## BaAg2SnSe2S2 (C2)
r2SCAN+SOC results
valence-band spin splitting Δv: 0.00 meV
conduction-band spin splitting Δc: 0.00 meV
conduction-band spin-splitting coefficient α: 0.09 eV Å

## Li2CeBr6 (P-31c, no. 163)
r2SCAN+SOC results
valence-band spin splitting Δv: 0.00 meV
k-linear spin-splitting coefficient of the valence band: 0.00 eV Å
conduction-band spin splitting Δc: 0.00 meV
conduction-band spin-splitting coefficient α: 0.00 eV Å

## RbCu2BrCl2 (P21/m, no. 11)
r2SCAN+SOC results
valence-band spin splitting Δv: 0.00 meV
k-linear spin-splitting coefficient of the valence band: 0.00 eV Å
conduction-band spin splitting Δc: 0.00 meV
conduction-band spin-splitting coefficient α: 0.00 eV Å

## C24H26N4O14Zn (P-1, no. 2)
r2SCAN+SOC results
valence-band spin splitting Δv: 0.00 meV
k-linear spin-splitting coefficient of the valence band: 0.00 eV Å
conduction-band spin splitting Δc: 0.00 meV
conduction-band spin-splitting coefficient α: 0.00 eV Å

## C34H18O20Sr5 (P-1, no. 2)
r2SCAN+SOC results
valence-band spin splitting Δv: 0.00 meV
k-linear spin-splitting coefficient of the valence band: 0.00 eV Å
conduction-band spin splitting Δc: 0.00 meV
conduction-band spin-splitting coefficient α: 0.00 eV Å

## La2AgCuO2Se2 (P-4m2, no. 115)
r2SCAN+SOC results
valence-band spin splitting Δv: 0.00 meV
conduction-band spin splitting Δc: 0.00 meV

## Cs2YbIBrCl2 (I4mm, no. 107)
r2SCAN+SOC results
valence-band spin splitting Δv: 0.00 meV
conduction-band spin splitting Δc: 0.00 meV

## Sr(AsF6)F (P-1, no. 2)
r2SCAN+SOC results
valence-band spin splitting Δv: 0.00 meV
k-linear spin-splitting coefficient of the valence band: 0.00 eV Å
conduction-band spin splitting Δc: 0.00 meV
conduction-band spin-splitting coefficient α: 0.00 eV Å

## monoclinic Lu2O3 (C2/m, no. 12)
r2SCAN+SOC results
valence-band spin splitting Δv: 0.00 meV
k-linear spin-splitting coefficient of the valence band: 0.00 eV Å
conduction-band spin splitting Δc: 0.00 meV
conduction-band spin-splitting coefficient α: 0.00 eV Å

## C15H13BrN2O (P21, no. 4)
r2SCAN+SOC results
valence-band spin splitting Δv: 3 meV
conduction-band spin splitting Δc: 0.00 meV

## RbNaMgBr4 (P21/m)
r2SCAN+SOC results
valence-band spin splitting Δv: 0.00 meV
k-linear spin-splitting coefficient of the valence band: 0.00 eV Å
conduction-band spin splitting Δc: 0.00 meV
conduction-band spin-splitting coefficient α: 0.00 eV Å

## CsTl2InF6 (R-3m, no. 166)
r2SCAN+SOC results
valence-band spin splitting Δv: 0.00 meV
k-linear spin-splitting coefficient of the valence band: 0.00 eV Å
conduction-band spin splitting Δc: 0.00 meV
conduction-band spin-splitting coefficient α: 0.00 eV Å

## CH7F5N6O2S (P-1, no. 2)
r2SCAN+SOC results
valence-band spin splitting Δv: 0.00 meV
k-linear spin-splitting coefficient of the valence band: 0.00 eV Å
conduction-band spin splitting Δc: 0.00 meV
conduction-band spin-splitting coefficient α: 0.00 eV Å

## K3Y(BO3)2 (P-3m1, no. 164)
r2SCAN+SOC results
valence-band spin splitting Δv: 0.00 meV
k-linear spin-splitting coefficient of the valence band: 0.00 eV Å
conduction-band spin splitting Δc: 0.00 meV
conduction-band spin-splitting coefficient α: 0.00 eV Å

## C11H14O3 (P1, no. 1)
r2SCAN+SOC results
valence-band spin splitting Δv: 1 meV
conduction-band spin splitting Δc: 0.00 meV

## Lu3Au3Sb4 (I-43d, no. 220)
r2SCAN+SOC results
valence-band spin splitting Δv: 2 meV
conduction-band spin splitting Δc: 0.00 meV

## C10H20MoN2O2 (P-1)
r2SCAN+SOC results
valence-band spin splitting Δv: 0.00 meV
k-linear spin-splitting coefficient of the valence band: 0.00 eV Å
conduction-band spin splitting Δc: 0.00 meV
conduction-band spin-splitting coefficient α: 0.00 eV Å

## LaMoO4Br (Pc, no. 7)
r2SCAN+SOC results
valence-band spin splitting Δv: 0.00 meV
conduction-band spin splitting Δc: 20 meV
conduction-band spin-splitting coefficient α: 0.12 eV Å

## Y4N2Te3 (C2/m)
r2SCAN+SOC results
valence-band spin splitting Δv: 0.00 meV
k-linear spin-splitting coefficient of the valence band: 0.00 eV Å
conduction-band spin splitting Δc: 0.00 meV
conduction-band spin-splitting coefficient α: 0.00 eV Å

## RaPb(SO4)2 (Pmc21)
r2SCAN+SOC results
valence-band spin splitting Δv: 9 meV
conduction-band spin splitting Δc: 3 meV
conduction-band spin-splitting coefficient α: 0.10 eV Å

## CaGa2O(BO3)2 (R32, no. 155)
r2SCAN+SOC results
valence-band spin splitting Δv: 0.00 meV
conduction-band spin splitting Δc: 0.00 meV

## C13H19NO5 (P21)
r2SCAN+SOC results
valence-band spin splitting Δv: 0.00 meV
conduction-band spin splitting Δc: 1 meV

## K2Ca3Br8 (C2/m, no. 12)
r2SCAN+SOC results
valence-band spin splitting Δv: 0.00 meV
k-linear spin-splitting coefficient of the valence band: 0.00 eV Å
conduction-band spin splitting Δc: 0.00 meV
conduction-band spin-splitting coefficient α: 0.00 eV Å

## Li5SbS4Cl2 (Amm2)
r2SCAN+SOC results
valence-band spin splitting Δv: 0.00 meV
conduction-band spin splitting Δc: 0.00 meV

## C8H4FN3O3 (P-1, no. 2)
r2SCAN+SOC results
valence-band spin splitting Δv: 0.00 meV
k-linear spin-splitting coefficient of the valence band: 0.00 eV Å
conduction-band spin splitting Δc: 0.00 meV
conduction-band spin-splitting coefficient α: 0.00 eV Å

## C13H11ClO3 (P21, no. 4)
r2SCAN+SOC results
valence-band spin splitting Δv: 0.00 meV
conduction-band spin splitting Δc: 0.00 meV

## C8H6N2O3 (P21/c, no. 14)
r2SCAN+SOC results
valence-band spin splitting Δv: 0.00 meV
k-linear spin-splitting coefficient of the valence band: 0.00 eV Å
conduction-band spin splitting Δc: 0.00 meV
conduction-band spin-splitting coefficient α: 0.00 eV Å

## Fr2PbF6 (P-3m1, no. 164)
r2SCAN+SOC results
valence-band spin splitting Δv: 0.00 meV
k-linear spin-splitting coefficient of the valence band: 0.00 eV Å
conduction-band spin splitting Δc: 0.00 meV
conduction-band spin-splitting coefficient α: 0.00 eV Å

## ZnP2O6 (Cc, no. 9)
r2SCAN+SOC results
valence-band spin splitting Δv: 3 meV
conduction-band spin splitting Δc: 0.00 meV

## LaInMo2O8 (P-3m1, no. 164)
r2SCAN+SOC results
valence-band spin splitting Δv: 0.00 meV
k-linear spin-splitting coefficient of the valence band: 0.00 eV Å
conduction-band spin splitting Δc: 0.00 meV
conduction-band spin-splitting coefficient α: 0.00 eV Å

## YScGe2O7 (C2, no. 5)
r2SCAN+SOC results
valence-band spin splitting Δv: 0.00 meV
conduction-band spin splitting Δc: 0.00 meV

## C14H13O5P (P-1, no. 2)
r2SCAN+SOC results
valence-band spin splitting Δv: 0.00 meV
k-linear spin-splitting coefficient of the valence band: 0.00 eV Å
conduction-band spin splitting Δc: 0.00 meV
conduction-band spin-splitting coefficient α: 0.00 eV Å